Simulation summary

crystal; symmetry; case; theory; remark; result
In3AlN3As; Pm; neutral In vacancy (site 3 of 3), 32-atom cell; DFT (PBEsol); -; density of states within about 0.4 eV of the Fermi energy 0.211 states/eV per atom
Ni4RhHf; F-43m; silver atom occupying a rhodium lattice site (Ag_Rh), site fraction 1/4; DFT (PBEsol); -; density of states within about 0.4 eV of the Fermi energy 1.192 states/eV per atom
ordered Hf0.875Ti0.125C; C2/m; scandium atom occupying a hafnium lattice site (Sc_Hf) (site 4 of 4), site fraction 1/14; hybrid DFT (HSE06); -; density of states within about 0.4 eV of the Fermi energy 0.124 states/eV per atom
Ga3RhSc3Si2; P31m; zirconium atom occupying a scandium lattice site (Zr_Sc), site fraction 1/9; DFT (PBEsol); -; density of states within about 0.4 eV of the Fermi energy 0.363 states/eV per atom
L12 Ir3V; -; ruthenium atom occupying an iridium lattice site (Ru_Ir), site fraction 1/24; DFT (r2SCAN); -; density of states within about 0.4 eV of the Fermi energy 0.590 states/eV per atom
MnPtNi2N; P4/mmm; -; BEEF-vdW; -; "density of states within about 0.4 eV of the Fermi energy 0.999 states/eV per atom; spin polarization P close to the Fermi level -3.52 %; maximum local spin moment 3.189 μB"
Al8Au4CaSi; P4mm; neutral missing gold atom (v_Au) (site 3 of 4), 28-atom simulation cell; hybrid DFT (HSE06); -; density of states within about 0.4 eV of the Fermi energy 0.242 states/eV per atom
Nb2ZrSi2C5; P3m1; phosphorus atom occupying a carbon lattice site (P_C) (next to 3 Nb and 1 Si), site fraction 1/20; DFT (r2SCAN); -; density of states within about 0.4 eV of the Fermi energy 0.239 states/eV per atom
Sn3VS4Te4; P3m1; antimony atom occupying a sulfur lattice site (Sb_S) (site 4 of 4), site fraction 1/12; rVV10; doubtful: the cells may differ in a second way, such as a distortion that only some of them made, so their differences needn't come from the stated change; "density of states within about 0.4 eV of the Fermi energy 0.638 states/eV per atom; spin polarization P close to the Fermi level 20.48 %; total spin magnetic moment of the cell 3.696 μB; maximum local spin moment 1.389 μB"
Cu2Ba2S3O; Fmmm; -; DFT (r2SCAN); -; "density of states within about 0.4 eV of the Fermi energy 0.317 states/eV per atom; polycrystalline shear modulus in the Voigt-Reuss-Hill approximation 27.06 GPa; modulus of elasticity (Hill average) 70.87 GPa; ν (Hill average) 0.310; speed of sound (longitudinal, polycrystalline) 4.520 km s⁻¹; transverse wave speed cT in a polycrystalline solid 2.373 km s⁻¹"
FeMg2O4; Fddd; -; revTPSS; -; "density of states within about 0.4 eV of the Fermi energy 0.386 states/eV per atom; spin polarization P close to the Fermi level 100 %; maximum local spin moment 3.260 μB"
GaRuSr2; R3m; aluminum atom occupying a gallium lattice site (Al_Ga), x_Al = 14.3%; DFT (PBEsol); -; density of states within about 0.4 eV of the Fermi energy 0.687 states/eV per atom
ScFeGe; P4/nmm; neutral Sc vacancy, 24-atom cell; HSE12s; -; "density of states within about 0.4 eV of the Fermi energy 0.321 states/eV per atom; spin polarization P close to the Fermi level -42.01 %; total spin magnetic moment of the cell 24.05 μB; maximum local spin moment 3.411 μB"
TaHf3Se8; P-3m1; neutral tantalum antisite on the hafnium site (Ta_Hf) (site 2 of 2), 36-atom simulation cell; r²SCAN+rVV10; -; density of states within about 0.4 eV of the Fermi energy 0.318 states/eV per atom
Zr5Te6; P-3m1; lanthanum atom occupying a zirconium lattice site (La_Zr) (site 1 of 4), site fraction 1/15; HISS; -; density of states within about 0.4 eV of the Fermi energy 0.453 states/eV per atom
AlTi4SiC2; P-6m2; neutral native carbon interstitial (C_i), 32-atom simulation cell; DFT (r2SCAN); -; density of states within about 0.4 eV of the Fermi energy 0.416 states/eV per atom
Au4GeSb3; Pm-3m; nickel atom occupying a gold lattice site (Ni_Au) (next to 6 Sb), site fraction 1/16; HISS; -; density of states within about 0.4 eV of the Fermi energy 0.333 states/eV per atom
Y2N; I4_1/amd; -; optPBE-vdW; -; density of states within about 0.4 eV of the Fermi energy 0.869 states/eV per atom
A15 IrV3; -; antimony atom occupying a vanadium lattice site (Sb_V), site fraction 1/24; OFR2; -; density of states within about 0.4 eV of the Fermi energy 0.800 states/eV per atom
Pt9Fe2Cr; P4/mmm; -; DFT (r2SCAN); -; "density of states within about 0.4 eV of the Fermi energy 0.820 states/eV per atom; spin polarization P close to the Fermi level 7.38 %; maximum local spin moment 3.604 μB"
VTi2ZrS8; P-1; -; hybrid DFT (HSE06); -; "density of states within about 0.4 eV of the Fermi energy 0.069 states/eV per atom; spin polarization P close to the Fermi level 81.30 %; maximum local spin moment 1.183 μB"
CuRh3Sc4; P4/mmm; neutral missing copper atom (v_Cu), 32-atom simulation cell; hybrid DFT (HSE06); -; density of states within about 0.4 eV of the Fermi energy 0.377 states/eV per atom
Al3Ir4Fe; P4/mmm; neutral missing aluminum atom (v_Al) (site 3 of 3), 32-atom simulation cell; HSE12s; -; "density of states within about 0.4 eV of the Fermi energy 0.123 states/eV per atom; spin polarization P close to the Fermi level 19.66 %; total spin magnetic moment of the cell 18.27 μB; maximum local spin moment 3.872 μB"
AlGaTi4N2; P-6m2; -; TM; -; density of states within about 0.4 eV of the Fermi energy 0.432 states/eV per atom
IrTiO4; Pmn2_1; -; r²SCAN+SOC; -; density of states within about 0.4 eV of the Fermi energy 0.293 states/eV per atom
LaYBiTe; R3m; neutral Bi-on-Y antisite, 52-atom cell; SCAN+rVV10; -; density of states within about 0.4 eV of the Fermi energy 0.426 states/eV per atom
Sr2In3; Fdd2; neutral In vacancy (10-fold site), 30-atom cell; r²SCAN+SOC; -; density of states within about 0.4 eV of the Fermi energy 0.510 states/eV per atom
NiYP; P6_3/mmc; neutral carbon interstitial defect (C_i), 36-atom simulation cell; AM05; -; density of states within about 0.4 eV of the Fermi energy 0.475 states/eV per atom
Ca5SbP2; Fmmm; -; optB86b-vdW; -; density of states within about 0.4 eV of the Fermi energy 0.285 states/eV per atom
FeHf6Se2; P31m; iodine atom occupying a selenium lattice site (I_Se), site fraction 1/6; DFT (PBEsol); -; density of states within about 0.4 eV of the Fermi energy 0.681 states/eV per atom
Sn2Al3RuY3; P31m; -; rev-vdW-DF2; -; density of states within about 0.4 eV of the Fermi energy 0.387 states/eV per atom
Pd3Pt12Ru; P4/mmm; neutral carbon interstitial defect (C_i), 32-atom simulation cell; MS0; -; density of states within about 0.4 eV of the Fermi energy 1.397 states/eV per atom